Hg3 Mg2 S4 Se1 (space group Imm2) was studied in PET-OMAD-S (machine-learned potential), where its formation energy equals -0.7 eV/atom.

Within PET-OMat-S+D3(BJ) (machine-learned potential), Al5 Sb3 Te3 (space group Pmm2) is found to have a shear modulus (Hill average) of 21.77 GPa, a Young's modulus (Hill average) of 55.08 GPa, a Poisson's ratio (Hill average) of 0.265, a longitudinal speed of sound in a polycrystal of 3.930 km/s, a transverse speed of sound in a polycrystal of 2.222 km/s and an elastic Debye temperature of 236.2 K.

Ag3 W5 (space group C2/m) was studied in EAM (force field), where its bulk modulus equals 243 GPa.

Cr2 O6 Te1 (space group P4₂/mnm) (spin-restricted) was studied in WC (remark: doubtful: it includes the strain energy of another functional's geometry), where its energy relative to the ferromagnetic start equals 611.0 meV per Cr atom.